Computed values

formula  space group  method  ΔH_f [eV atom⁻¹]
CrNi₃Mo₄B₄  Aem2  DFT (PBEsol)  -0.27